DFT results

## InGaZnO4 (amorphous, quench rate = 270 K/ps), Zn atom (bonded to 4 O at 1.93 to 2.00 Å), defect-free, quenched sample 7
r²SCAN with semicore states results
remark: such values missed their lab check; a learned potential made the glass
quadrupole coupling C_Q of ⁶⁷Zn: 12.9 MHz